First-principles data

Sc4TiN4 (I4/m) by r²SCAN → electron–phonon coupling constant times mean square phonon energy (r2SCAN, including any spin–orbit correction) 574 meV², logarithmically averaged phonon energy ħω_log 41.0 meV
LiSc3Rh4 (R-3m, no. 166) by r²SCAN → electron–phonon coupling constant times mean square phonon energy (r2SCAN, including any spin–orbit correction) 65 meV², Allen-Dynes logarithmic average frequency ωln (r2SCAN, any SOC correction included) 17.4 meV, depairing current density Jd of the defect-free crystal 0.00 MA/cm²
TbGa3 (P6_3/mmc, no. 194) by r²SCAN → electron–phonon coupling constant times mean square phonon energy (r2SCAN, including any spin–orbit correction) 92 meV², logarithmically averaged phonon energy ħω_log 14.2 meV
Ti2WIn (P4/mmm, no. 123) by Eliashberg theory (on r2SCAN's linear response, with PBEsol's spin-orbit correction) → electron–phonon coupling constant times mean square phonon energy (r2SCAN, including any spin–orbit correction) 209 meV², logarithmically averaged phonon energy ħω_log 18.3 meV
V5Al2C3 (R-3m, no. 166) by r²SCAN → electron–phonon coupling constant times mean square phonon energy (r2SCAN, including any spin–orbit correction) 633 meV², Allen-Dynes logarithmic average frequency ωln (r2SCAN, any SOC correction included) 36.0 meV, depairing current density Jd of the defect-free crystal 0.00 MA/cm²
PtIrTe3 (R-3m, no. 166) by Eliashberg theory (on r2SCAN's linear response, with PBEsol's spin-orbit correction) → electron–phonon coupling constant times mean square phonon energy (r2SCAN, including any spin–orbit correction) 97 meV², Allen-Dynes logarithmic average frequency ωln (r2SCAN, any SOC correction included) 10.0 meV
MgZr2Ga2 (P4/mbm, no. 127) by r²SCAN → electron–phonon coupling constant times mean square phonon energy (r2SCAN, including any spin–orbit correction) 104 meV², logarithmically averaged phonon energy ħω_log 16.0 meV
WRh3 (P63/mmc) by Eliashberg theory (on r2SCAN's linear response, with PBEsol's spin-orbit correction) → electron–phonon coupling constant times mean square phonon energy (r2SCAN, including any spin–orbit correction) 208 meV², logarithmically averaged phonon energy ħω_log 20.9 meV